Computed values

* substitutional defect (CH2)_N in an unsupported h-BN monolayer: rev-vdW-DF2 most stable charge with Fermi level in mid gap -1 e